When atomic chlorine (one atom) on free-standing pristine ML 1H-MoS$_2$ is calculated with r²SCAN+rVV10 (remark: r2SCAN+rVV10 missed the one such barrier measured; bonds of the sheet break open; new bonds form within the sheet), the transition-state energy for permeation relative to the free atom is 7.08 eV and the transition-state energy for passing through the sheet, relative to ½ Cl$_2$ is 8.37 eV.
We ran r2SCAN meta-GGA on a freestanding 2.94 nm thick membrane with (11$\bar{2}$0) surface orientation, made of TaN (space group No. 187) (20-atomic-layer-thick film) (remark: magnetic here, unlike the bulk, perhaps spuriously) and found that its maximum atomic magnetic moment is 0.45 μ_B, its minimum atomic magnetic moment m$_{min}$ (negative when opposite to the largest moment) is 0.00 μ_B and its net magnetic moment per 40-atom cell (sum of atomic moments) is 1.10 μ_B.
We ran ωB97M-V/SMD//B3LYP-D4 on the second transition state in the aqueous cleavage of the Si-O bond of Si(OH)3-OTi(OH)3 (a cluster model of a silicate of Ti) by HF2⁻ (3 further explicit waters, etchant at 1 mol/L, associative path; at this point: Si-O breaks) and found that its Wiberg index of the scissile Si–O bond to the leaving group is 0.24.
We ran HSE06 on r²SCAN geometries on an O atom (bonded to 1 In and 2 Ga; 3.05 Å from the defect) at an O vacancy (charge +2; the missing O was bonded to 1 In and 2 Ga; nearest metals Ga at 2.1 Å, Ga at 2.3 Å, In at 2.4 Å, Ga at 3.1 Å and Ga at 3.2 Å) in amorphous In-Ga mixed oxide with a molar In-to-Ga ratio of 1:5 (remark: such values missed their lab check; a learned potential made the glass; includes a lasting rearrangement of the glass) and found that its ¹⁷O NMR quadrupolar coupling parameter C_Q is 5.27 MHz.
When those unreacted N-H bonds that were held in place (5 per cell) around the step O-H* + HfCl4 → O-HfCl3* + HCl on AlN(10-10), with one OH on each top Al and one H on each top N (0.9 nm² cell) is calculated with finite-field PBEsol (remark: not checked against measurements; each bond is taken as a local mode), the total IR absorption intensity of these bonds' stretches in the step's initial state (E-field along the surface normal) is 103 km/mol.
When the $\mathrm{Vac_{In}}$–$\mathrm{Sn_{In}}$ center in CuAu-I ordered In$_{0.5}$Ga$_{0.5}$As (space group No. 115) (atomically ordered alloy, global-minimum geometry for each charge state q) is calculated with HSE06 hybrid DFT (remark: the spin is unsure; not checked against measurements), the ΔE$_f$ (q = 0) at a hydrostatic volume change ΔV/V$_0$ = -1.5% is -141 meV, the ΔE$_f$ (q = 0) at a hydrostatic volume change ΔV/V$_0$ = +1.5% is 117 meV, the strain-induced shift in formation energy under -2% in-plane biaxial strain on (001), charge state q = 0 is -386 meV, the strain-induced shift in formation energy under +2% in-plane biaxial strain on (001), charge state q = 0 is 241 meV, the change in defect formation energy at -1% strain under uniaxial stress along [100] of the tetragonal cell for charge state 0, most favorable orientation is -106 meV and the change in defect formation energy at +1% strain under uniaxial stress along [100] of the tetragonal cell for charge state 0, most favorable orientation is 43 meV.
We ran HSE06 on r²SCAN geometries on an O atom (bonded to 3 Ga; 2.41 Å from the defect) at an O vacancy (charge 0; the missing O was bonded to 3 Ga; nearest metals Ga at 1.4 Å, Ga at 1.8 Å, Ga at 2.2 Å, Ga at 2.8 Å and Ga at 3.0 Å) in a-Ga$_2$O$_3$ (remark: such values missed their lab check; a learned potential made the glass) and found that its ¹⁷O NMR quadrupolar coupling parameter C_Q is 4.90 MHz.
We ran rev-vdW-DF2//r²SCAN+rVV10 on the reaction O-H* + AlCl3 → O-AlCl2* + HCl (first ligand exchange) on a-Ta$_2$O$_5$ surface, OH coverage 4.7 nm⁻² (1.27 nm² surface cell) (remark: not checked against measurements; one patch of a glass that a learned potential made; other bonds change too) and found that its binding energy before reaction (negative if bound) is -2.66 eV.
When the $\mathrm{Li_{i}}$–$\mathrm{Mn_{Ga}}$ center in α-GaN (ground-state structure at each charge state q) is calculated with HSE06 hybrid DFT (remark: the pair may not be bound; not checked against measurements), the trace of the relaxation volume tensor for q = +2, E$_F$ at the VBM is 5.4 Å³, the ΔV$_{rel}$ (q = +2, E$_F$ = E$_C$) is 17.6 Å³, the strain derivative of the defect formation energy, dE_f/dε, for biaxial tension in the (001) plane, q = +2, E$_F$ at the VBM is -184 meV/%, the strain derivative of the defect formation energy for uniaxial stress along [100] (tensile strain positive), charge state +2, E$_F$ at the VBM, minimum over defect orientations is -78 meV/% and the formation energy change per unit tensile strain under [100] uniaxial stress, highest value over orientations, q = +2, E$_F$ at the valence band maximum is -32 meV/%.
When an O vacancy near the interface of Hf$_{0.5}$Zr$_{0.5}$O$_2$ on SiO$_2$ on Si(001) (first SiO$_2$/a-Hf$_{0.5}$Zr$_{0.5}$O$_2$ interface (no. 2), 1.7 Å inside the Hf$_{0.5}$Zr$_{0.5}$O$_2$, site coordination 3 Hf) is calculated with HISS (remark: one site in one model; not converged with the cell's size; a lower structure may be missing; the same calculation in HSE06 missed its lab check), the effective Hubbard correlation energy U of the defect at charge +1 is -0.08 eV.
We ran r2SCAN meta-GGA on an O atom (bonded to 2 In, 1 Ga and 1 Zn at 1.92 to 2.18 Å) in a-InGaZnO$_4$ (cooling rate 3 K/ps) (sample 6, generated by quenching, no defect introduced) (remark: such values missed their lab check; a learned potential made the glass) and found that its ¹⁷O NMR quadrupolar coupling parameter C_Q is 1.79 MHz and its quadrupolar asymmetry parameter η$_Q$ is 0.51.
We ran r²SCAN+rVV10//rev-vdW-DF2 on C$_2$H$_5$/Ni$_2$Al$_3$(10$\bar{1}$1) adlayer system with Al termination (surface cell area 1.21 nm²) (remark: not checked against measurements) and found that its mean formation energy per adsorbate at 6.6 per nm², against CH$_4$(g) and H$_2$(g) is 1.02 eV and its mean formation energy per adsorbate at 8.3 per nm², against CH$_4$(g) and H$_2$(g) is 1.24 eV.
When the etch step (*N)2(*NH)SiF + HF(g) + NH3(g) → (*N)(*NH)SiF2 + *NH + NH3(g) (HF breaking the Si-N back bond (to *N), with NH3 as the proton's relay) on Si$_3$N$_4$(0001) (β phase) covered by NH$_2$ at 6.0 per nm² and NH at 6.0 per nm² (1.50 nm² surface cell) is calculated with ωB97M-V//r²SCAN+rVV10 with a CCSD(T) cluster correction (remark: not checked against measurements; a proton is already shared or passed in the adsorbed state), the ΔE$_{co}$-ads of the two molecules prior to reaction (negative means binding) is -0.98 eV.
When the $\mathrm{S_{O}}$–$\mathrm{La_{Hf}}$ center in monoclinic HfO$_2$ (space group No. 14) (ground-state structure at each charge state q) is calculated with HSE06 hybrid DFT (remark: not checked against measurements), the shift of the defect formation energy on -1.5% hydrostatic volume change, q = -1, Fermi level pinned at the valence band maximum is 317 meV, the shift of the defect formation energy on +1.5% hydrostatic volume change, q = -1, Fermi level pinned at the valence band maximum is -330 meV, the change in defect formation energy at -2% biaxial strain in the (001) plane for charge state -1, with the Fermi level at the VBM is 1170 meV, the change in defect formation energy at +2% biaxial strain in the (001) plane for charge state -1, with the Fermi level at the VBM is -1040 meV, the ΔE$_f$ (q = -1, E$_F$ = E$_{VBM}$) at -1% strain under uniaxial stress along [100] is 109 meV and the ΔE$_f$ (q = -1, E$_F$ = E$_{VBM}$) at +1% strain under uniaxial stress along [100] is -124 meV.
When a $\mathrm{Ca_{Ti}}$ center in ordered PbZr$_{0.5}$Ti$_{0.5}$O$_3$ (space group No. 160) is calculated with DD-RSH-CAM (remark: this charge state isn't settled), the closest calcium–oxygen distance, charge state +2 is 2.17 angstrom, the Ca off-site displacement, q = +2 is 0.08 angstrom, the closest calcium–oxygen distance, charge state -2 is 2.17 angstrom and the Ca off-site displacement, q = -2 is 0.01 angstrom.
When Gd–Ge co-doped polar o-phase Hf$_{0.5}$Zr$_{0.5}$O$_2$ (Pca2_1) with Gd on 6.25% and Ge on 3.12% of cation sites, compensated by vacancies on 1.56% of O sites (cell and ions relaxed to zero stress, single Zr$_{15}$Hf$_{14}$Gd$_2$GeO$_{63}$ SQS cell, single-domain state, 1 along the long axis, 3 along P measured from the fluorite phase) is calculated with r²SCAN+rVV10, the clamped-ion elastic stiffness C33 is 436 GPa.
We ran RPBE on r²SCAN geometries on Be migration by the vacancy mechanism in Ag (space group Fm-3m) (on Ag's site, paired with a vacancy of Ag) (remark: not checked against measurements) and found that its barrier to long-range 3D migration is 0.28 eV, its maximum saddle-point energy of the dopant-moving jumps, with the lowest dopant–vacancy pair as zero is 0.28 eV and its solute–vacancy binding energy (positive = attractive) is 0.05 eV.
We ran r²SCAN+rVV10//rev-vdW-DF2 on atomic O adsorbed on Si-terminated NbSi2(10-12) precovered with 13.7 Si per nm² (1.53 nm² cell) (remark: the same calculation in rev-vdW-DF2 missed its lab check on clean surfaces; the surface itself rearranges; the layer has a lower arrangement that the search missed) and found that its weakening of adsorption relative to the clean surface (positive if weaker) is 0.04 eV.
When a $\mathrm{Se_{S}}$ center in zinc-blende ZnS (space group No. 216) is calculated with r²SCAN with HSE06 band edges, the sole stable charge state is 0.00 e.
We ran HSEsol on the $\mathrm{Zr_{Al}}$–$\mathrm{Zn_{Al}}$ center in corundum (Al$_2$O$_3$) (ground-state structure at each charge state q) (remark: not checked against measurements) and found that its trace of the relaxation volume tensor for q = +1, E$_F$ at the VBM is 15.4 Å³ and its ΔV$_{rel}$ (q = +1, E$_F$ = E$_C$) is 23.3 Å³.
When Ir on Si's site in 4H-SiC (space group P63mc) (4H polytype, charge -1, spin 1, on the hexagonal site of Si, about Cs symmetry, nucleus: Ir with 4 C at 2.01 to 2.08 Å, part of the defect and with the most spin) is calculated with r²SCAN on HSE06 geometries (remark: the ground state is unsure), the site spin magnetisation (Voronoi-cell integration) is 0.786 electrons.
We ran optB88-vdW//rev-vdW-DF2 on the reaction Zr(CH3O)(MeCp)2(CH3)* + H* → Zr(CH3O)(MeCp)2* + CH4* on Al-terminated D023-ZrAl3(110) (remark: the same calculation in rev-vdW-DF2 missed its lab check) and found that its energy barrier measured from the isolated adsorbed reactants is 0.71 eV.
When the band of the rock of CH3 bonded to Si (the highest in wavenumber of 3 such; 3 modes per cell) at the reacting site after the step Si-H* + SiMe3(NMe2) → Si-SiMe3* + HNMe2 on Si(110), with one H on each top Si atom (1.3 nm² cell) is calculated with r²SCAN+rVV10 (remark: not checked against measurements; the product may have lower forms), the IR band intensity per simulation cell (electric field along the surface normal) is 83 km/mol.
We ran r2SCAN meta-GGA on an In dangling bond (backed by two As and two O) with added Cl near the interface of Al2O3 on In-terminated InAs(001) (depth 1.0 Å in InAs from interface 1, upper cation-terminated InAs(001)/Al$_2$O$_3$ interface) (remark: one site in one model; shallow levels aren't counted; a lower structure may be missing; the passivant also bonds to other atoms; includes a wider rearrangement of the stack) and found that its stable charge from the valence band maximum to the conduction band minimum of InAs is 0.00 e.